We ran HISS on an As dangling bond (backed by one As, one Ga and one In) with added OH near the interface of Al2O3 on As-terminated In0.5Ga0.5As(001) (0.9 Å into the In0.5Ga0.5As from interface 1, the upper As-terminated (001) face of In0.5Ga0.5As against Al2O3) (remark: one site in one model; a lower structure may be missing; the passivant doesn't stay bonded at the defect; the defect moves or rebonds away from this site; the same calculation in HSE06 missed its lab check) and found that its (-1/-2) charge transition level above the VBM of In<sub>0.5</sub>Ga<sub>0.5</sub>As is 0.68 eV.